Computed values

DFT (r2SCAN) run on O5PaRb4 in I4 (remark: the magnetic order is undecided) finished: maximum local magnetic moment = 0.17 Bohr magnetons, volume magnetization μ0M = 0.05 T, Fermi-level spin polarization magnitude = 100 %, energy advantage of parallel spin alignment over the best alternative arrangement = 2 meV per magnetic atom
DFT (r2SCAN) run on ordered Hg0.4Cd0.4Zn0.2Te in C2, carriers: holes, per-atom: 0.1 finished: r2SCAN superconducting transition temperature at a doping of 0.1 holes per atom = 0.0 K, Tc (anisotropic, r2SCAN, 0.1 holes/atom) = 0.0 K, r2SCAN electron-phonon coupling constant λ at a doping of 0.1 holes per atom = 0.25, Allen–Dynes log-average phonon frequency (0.1 holes/atom, r2SCAN) = 5.8 meV
hybrid DFT (HSE06) run on Cu2InAlSe4 in I-4 finished: computed smallest direct gap = 1.51 eV
Meep, on r2SCAN run on SrNi2Ge2 in I4/mmm finished: wire-grid extinction ratio (ER) at λ = 193 nm = 18.9 dB, transmission of the wire grid at 193 nm = 27 %
r2SCAN+U run on Mg5Na2O14Si4 in P-1 finished: net magnetic moment μ = 0.00 Bohr magnetons per atom
r2SCAN+U run on O6ScV2 in Cm finished: minimum optical vibrational frequency = 118 cm⁻¹
DFT (r2SCAN) run on Hf2Zr2N3 in C2/m, (31-1) surface finished: surface energy per unit area = 1.64 J/m2
r2SCAN's bands fitted to HSE06's (with spin-orbit coupling) run on zinc-blende aluminium phosphide finished: band gap used in the calculation (HSE06 with spin-orbit coupling) = 2.26 eV
r2SCAN's bands fitted to HSE06's (with spin-orbit coupling) run on Nb2Pd3Se8 in Pbam finished: band gap used in the calculation (HSE06 with spin-orbit coupling) = 0.88 eV
a model fitted to full electron-phonon transport (PBEsol, on bands fitted to HSE06's) run on tin(IV) sulfide in P4_2/nmc finished: optimal orientation-averaged p-type S²σ from a model fitted to full e-ph matrix elements = 8.0 μW/(cm K²)
hybrid DFT (HSE06) run on AlMo2O6 in P4_2/mnm finished: computed smallest direct gap = 1.10 eV, volumetric mass density = 5.76 g cm⁻³
r2SCAN+rVV10, with independent particles run on LaIr3 in R-3m finished: Im(ñ) of the film at 193 nm = 2.13, refractive index n of the film at 193 nm = 1.50, thickness for OD 3 at 193 nm = 51 nm
r2SCAN, from the Fermi surface run on Al2AuY in Cmcm finished: average plasma frequency = 3.66 eV
DFT-PBEsol run on Ge4Nb5 in Pnma finished: rigidity modulus = 77 GPa, Young's modulus = 203 GPa
AMSET without the carriers' screening of phonons (r2SCAN's bands fitted to HSE06's, with spin-orbit coupling) run on As2BiS4 in P1 finished: POP share of the total electron scattering rate at 600 K (pure crystal) = 82 %, n-type power factor anisotropy at 600 K (AMSET, best-axis peak over worst-axis value at the same doping) = 5.3, maximum n-type power factor along the best axis at 600 K (AMSET) = 4.6 μW/(cm K²), electron conductivity σn at 600 K (10¹⁹ electrons/cm³, AMSET) = 5 S/cm, AMSET-calculated mobility at 600 K for an electron concentration of 10¹⁹ cm⁻³ = 3 cm2/V·s
r2SCAN+DMFT at 600 K with U = 5.7 eV, J = 1.1 eV and a fixed double counting, paramagnetic, from the conductivity under 0.5 eV run on Mn2Nb Laves phase, u: 5.7, j: 1.1, double counting: fixed, bands: r2scan, kelvin: 600, wavelength: 5000 finished: effective plasma frequency ωp from the DMFT optical spectral weight below 0.5 eV = 4.14 eV
DFT (r2SCAN) run on AlCu2 in Cmcm finished: net magnetic moment μ = 0.00 Bohr magnetons per atom
Boltzmann equation in r2SCAN+U run on nickel orthogermanate in Fd-3m (remark: without scattering by spins) finished: lattice thermal conductivity anisotropy κ_max/κ_min at 600 K (r2SCAN+U, BTE) = 1.00, lowest directional κL at 600 K (r2SCAN+U, phonon BTE) = 16.27 W m⁻¹ K⁻¹, average lattice thermal conductivity at 600 K (r2SCAN+U) = 16.27 W m⁻¹ K⁻¹
DFT (r2SCAN) run on Tm3CrO6 in R-3 (remark: 4f moments left out; the magnetic order is undecided) finished: net magnetic moment μ = 0.30 Bohr magnetons per atom
DFT (r2SCAN) run on Ag5Ca2 in Ibam finished: volumetric mass density = 6.76 g cm⁻³, energy relative to the most stable decomposition products = 45 meV atom⁻¹, cohesive energy = 2.85 eV/atom, DOS at EF = 0.38 per eV per atom
hybrid DFT (HSE06) run on θ-aluminium oxide in C2/m, temperature: 300 finished: phonon thermal conductivity along c at 300 K from Boltzmann transport calculations with the HSE06 hybrid functional = 33.74 W m⁻¹ K⁻¹ [observed: Al2O3 (α (sapphire), R-3c): thermal conductivity = 35 W/(m K) (single crystal, along c)]
AMSET without the carriers' screening of phonons (r2SCAN's bands fitted to HSE06's, with spin-orbit coupling) run on Cu2MgSiTe4 in I-42m finished: polar optical phonon (POP) fraction of intrinsic hole scattering at 600 K = 91 %, AMSET p-type PF_best/PF_worst at 600 K and the optimal doping for the best axis = 1.1, p-type PF_max (AMSET, best axis, 600 K) = 26.2 μW/(cm K²), AMSET electrical conductivity at 600 K for a hole concentration of 10¹⁹ cm⁻³ = 104 S/cm, μh (p = 10¹⁹ cm⁻³, 600 K, AMSET) = 65 cm2/V·s
DFT (r2SCAN) run on strontium oxyorthosilicate in P4/ncc finished: TDDFT absorption depth at 30.4 nm = 20.0 nm, TDDFT absorption depth at 58.4 nm = 8.8 nm, TDDFT reflectance at 30.4 nm = 1.88 %, TDDFT reflectance at 58.4 nm = 6.1 %
DFT (r2SCAN) run on MgGe2O5 in Cmcm finished: mean atomic volume = 10.6 A^3/atom
r2SCAN+rVV10 run on HgTe3Zn2(100) slab in Imm2 finished: surface energy per unit area = 0.36 J/m2
Boltzmann equation in the hybrid HSE06, with Ca's mass set to 7 run on CaHfN2 in R-3m, temperature: 300, mass of: Ca, mass: 7.0 finished: direction-averaged lattice thermal conductivity κ_lat at 300 K from the HSE06 phonon BTE with one element's atomic mass altered = 15.34 W m⁻¹ K⁻¹, largest eigenvalue of the κl tensor at 300 K (Peierls–Boltzmann equation, HSE06, mass of one species rescaled) = 17.36 W m⁻¹ K⁻¹, phonon thermal conductivity κph in the lowest-κ direction at 300 K, from the Boltzmann equation with the HSE06 hybrid functional and a modified mass for one element = 11.30 W m⁻¹ K⁻¹, HSE06 BTE anisotropy factor of κ_lat (max/min over directions) at T = 300 K with the mass of one atomic species changed = 1.54, average κL without isotope scattering at 300 K (HSE06 BTE, one element's mass modified) = 15.53 W m⁻¹ K⁻¹, mean frequency-normalised phonon broadening at 300 K from HSE06 Boltzmann transport with one element's atomic mass artificially changed = 1.93 %
derived from AMSET without the carriers' screening of phonons (r2SCAN's bands fitted to HSE06's, with spin-orbit coupling), and from the phonons' Boltzmann equation (r2SCAN+rVV10) run on beryllium telluride in F-43m finished: maximum n-type thermoelectric figure of merit at 600 K (κL scaled from 300 K) = 0.0468
Boltzmann equation in r2SCAN run on Ca3Ti2O7 in Cmc21 finished: proportion of κL due to wave-like phonon tunnelling at 300 K (Boltzmann equation, r2SCAN) = 31.91 %, max-to-min anisotropy ratio of the phonon thermal conductivity at 300 K from r²SCAN BTE calculations = 1.09, κ_lat along the lowest-conductivity axis (T = 300 K, BTE, r²SCAN) = 3.32 W m⁻¹ K⁻¹, mean relative spectral width of the phonon modes at 300 K from Boltzmann transport theory at the r²SCAN level = 3.78 %, r2SCAN direction-averaged lattice thermal conductivity κL at 300 K = 3.5 W m⁻¹ K⁻¹
DFT (r2SCAN) run on CaAg2Zn3 in P6/mmm finished: net magnetic moment μ = 0.00 Bohr magnetons per atom
DFT (r2SCAN) run on NbAs in I41md finished: rigidity modulus = 97 GPa, Young's modulus = 245 GPa
DFT (r2SCAN) run on ordered Hg0.5Zn0.5Te0.5S0.5(01-12) slab in R3m finished: surface energy per unit area = 0.07 J/m2
DFT (r2SCAN) run on Pd7Te in Fm-3m, (331) surface finished: surface energy per unit area = 1.35 J/m2